DFT results

When HfCp2Me2 adsorbed on bare θ-TaN(0001), ending in Ta (coverage 1.12 per nm², intact) is calculated with r2SCAN+rVV10 (remark: partly dissociated, with a bond stretched by over 18%; the surface is metastable, as it has a lower form; at best metastable, as a reacted form is lower in r2SCAN+rVV10), the min. d(C–Ta), adsorbate C to surface Ta is 2.13 Å, the min. d(H–Ta), adsorbate H to surface Ta is 2.17 Å, the largest change in d(Hf–C) from the free to the adsorbed molecule is 0.807 Å, the maximum change in C–C bond length upon adsorption is 0.156 Å and the largest change in d(C–H) from the free to the adsorbed molecule is 0.051 Å.